We ran r2SCAN+U on wolframite nickel tungsten oxide (010) and found that its adsorption energy of H2O on a metal or metalloid ion is -1.00 eV, its adsorption energy of CO on a metal or metalloid ion is -0.56 eV and its adsorption energy of CO on a metal or metalloid ion less that of H2O is 0.44 eV.
When the (11-1) surface plane of vanadium(IV) oxide(M1) (P2₁/c) is calculated with r2SCAN+U, the adsorption energy of H2O on a metal or metalloid ion is -0.84 eV, the adsorption energy of NH3 on a metal or metalloid ion is -1.07 eV and the adsorption energy of H2O on a metal or metalloid ion less that of NH3 is 0.23 eV.